First-principles data

[r²SCAN] monoclinic Pd8Si2P(1 1 0) surface (C2/m), 11.6 Å thin film: ⟨dNN⟩ = 2.370 Å, slab thickness between the outermost nuclei = 11.09 Å, minimum nearest-neighbour distance = 2.308 Å
[SOGGA11] Nb2O5 (P-1), Ru substituting for Nb, 1 in 8: total magnetization of the cell = 2.998 μB, largest atomic spin magnetic moment = 1.702 μB
[DFT-LDA] monoclinic InSbSTe2 (Pm), two-dimensional crystal, 1 layer thick (remark: doubtful): E_vac − E_CBM = 5.1 eV
[N12] intermetallic Fe2Co3Ni2, (100)-oriented film, about 8 Å thick, orientation given in the ordered crystal's axes, with manganese in place of the outermost iron: DOS near EF (about ±0.2 eV) = 1.201 states/eV per atom, spin polarization around the Fermi energy = -64.75 %, largest atomic spin magnetic moment = 3.661 μB
[HSEsol] monoclinic niobium telluride Nb2Te (C2/m): DOS near EF (about ±0.4 eV) = 0.444 states/eV per atom
[BLYP] TiRuNiAl (F-43m), neutral Ti-on-Ni antisite, 32-atom cell: DOS near EF (about ±0.4 eV) = 0.667 states/eV per atom
[MGGAC] rhombohedral BeHg3Te3S (R3m): effective mass of electrons = 0.22 m_e
[r2SCAN0] monoclinic strontium indium phosphide SrIn2P2 (C2/m): calculated E_gap = 1.7 eV
[DFT-LDA] tetragonal barium iridium silicide BaIr4Si4 (I4/m), Sb-on-Si substitution, 1 out of 12: DOS near EF (about ±0.4 eV) = 0.298 states/eV per atom
[GGA-PBEsol] rhombohedral intermetallic CrRu2Sn (R-3m), Al-on-Sn substitution, 1 out of 8: DOS near EF (about ±0.4 eV) = 0.657 states/eV per atom, total magnetization of the cell = 0.000 μB, largest atomic spin magnetic moment = 2.299 μB
[GGA-PBEsol] monoclinic intermetallic Ca3Ni2Sn4 (C2/m): Debye temperature ΘD from the average sound velocity = 250.8 K
[HSE] tetragonal nickel zinc germanide Ni4Zn3Ge (I4/mmm): DOS near EF (about ±0.2 eV) = 0.369 states/eV per atom
[HSEsol] hexagonal intermetallic BaAu3Ga2 (P6/mmm), Hg-on-Au substitution, 1 out of 18: DOS near EF (about ±0.4 eV) = 0.367 states/eV per atom
[r2SCAN+rVV10] monoclinic lanthanum scandium nickel sulfide LaScNiS3(0 1 0) surface (P2_1/m), 3.7 Å thin film: surface energy σ = 0.9 J m-2
[DFT-LDA] orthorhombic vanadium nickel silicide V3Ni4Si4 (Immm), neutral Ni vacancy, 33-site supercell: DOS near EF (about ±0.4 eV) = 0.866 states/eV per atom
[r²SCAN] TiIrSi (P31m) (remark: doubtful: the average over energy may be far from the value at the Fermi level itself, and can even change the other way): DOS near EF (about ±0.4 eV) = 0.576 states/eV per atom